DFT results

When SrTiIr(1 0 0) surface (P4/nmm) (4.3 Å film) is calculated with PET-OMAD-S (machine-learned potential), the surface formation energy is 1.01 J/m².